First-principles data

compound; symmetry; case; theory; remark; formation energy E_f [eV]
Pb3Cd2S3Te2; Cm; Pb_Cd^0 center (next to 6 Te), vs. pure elements, 30 atoms/cell; DFT-PBEsol; doubtful; 0.06
WSSe; -; V_Se^0 center in a sheet, vs. pure elements, 36 atoms/cell; DFT-PBE; doubtful: it includes the strain energy of another functional's geometry; 2.39
KCu3O2; R-3m; V_Cu^0 center, vs. pure elements, 24 atoms/cell; DFT-PBEsol; -; -0.28
Hf4N3; I4/mmm; neutral N vacancy (site 1 of 2), 35-atom cell, Hf-rich; vdW-DF-cx; doubtful: it includes the strain energy of another functional's geometry; -0.20
AuBe5-type LuCu5; -; V_Cu^0 center (6-fold site), 24-atom cell, Cu-rich growth conditions; DFT-PBE; -; 1.00
LiTi2O4; I4_1/amd; V_O^0 center, vs. pure elements, 28 atoms/cell; SevenNet-l3i5 (machine-learned potential); -; 5.71
SnPtS2Se2; Pm; Pt_Se^0 center (next to 2 Pt and 1 Sn), vs. pure elements, 24 atoms/cell; SevenNet-0 (machine-learned potential); doubtful: it includes the strain energy of another functional's geometry; 1.70
YRu3B2; P6/mmm; Ru_Y^0 center, vs. pure elements, 36 atoms/cell; DFT-PBEsol; -; 2.73
tetragonal zinc phosphide; -; H_i^0 center, 40-atom cell, P-rich growth conditions; DFT-PBE; -; 1.11
YGe2NbO8; I-4; V_Ge^0 center (site 2 of 2), vs. pure elements, 24 atoms/cell; DFT-PBEsol; -; 10.66
Ge5Si; Cm; neutral Ge vacancy (next to 2 Ge and 2 Si), 30-atom cell, Si-rich; optB88-vdW; doubtful: it includes the strain energy of another functional's geometry; 2.70
FeCoNi6; P4/mmm; Co_Ni^0 center (next to 4 Fe and 8 Ni), vs. pure elements, 32 atoms/cell; DFT-PBEsol; -; 0.02
ordered HgS0.375Se0.375Te0.25; P3m1; Se_S^0 center (site 1 of 3), vs. pure elements, 48 atoms/cell; DFT-PBEsol; doubtful: it includes the strain energy of another functional's geometry; 0.15
sodium chloride (NaCl); -; V_Na^0 center, 54-atom cell, Cl-rich growth conditions; PBEsol+D3(BJ); -; 1.09
wurtzite magnesium oxide; -; V_Mg^0 center, 36-atom cell, O-rich growth conditions; DFT-r2SCAN; -; 3.55
AuFeCr2Te6; R3; V_Cr^0 center (7-fold site), vs. pure elements, 30 atoms/cell; PET-OMat-S (machine-learned potential); doubtful: it includes the strain energy of another functional's geometry; 0.83
FePt2Ni; P4/mmm; Pt_Fe^0 center, vs. pure elements, 32 atoms/cell; DFT-r2SCAN; doubtful: it includes the strain energy of another functional's geometry; 1.09
GeSi5N8; I-4; neutral N vacancy (next to 3 Si), 28-atom cell, from the pure elements; DFT-PBE; doubtful; 4.99
epsilon-Ag3Sn; Pmmn; neutral Ag-on-Sn antisite, 32-atom cell, Ag-rich; DFT-PBEsol; doubtful: it includes the strain energy of another functional's geometry; 0.40
NbRuCuAl; Pmmm; V_Cu^0 center, vs. pure elements, 32 atoms/cell; MACE-MPA-0 (machine-learned potential); doubtful: it relaxed to a cell whose proportions differ from the given one's by over 8%; 0.99
IrAl; P3m1; C_i^0 center, biaxially strained by -3% in the (0001) plane, supercell of 32 atoms, aluminum-rich; PET-OMAD-S (machine-learned potential); -; 1.50
Mg3Pt2Al; Fd-3m; V_Al^0 center, vs. pure elements, 24 atoms/cell; PET-OMat-S (machine-learned potential); -; 2.30
silicon (Si); P-1; V_Si^0 center (site 3 of 4), vs. pure elements, 32 atoms/cell; DFT-PBEsol; -; 2.56
C15 ZrMo2; Fd-3m; V_Mo^0 center, 24-atom cell, Mo-rich growth conditions; DFT (LDA); doubtful: it includes the strain energy of another functional's geometry; 3.86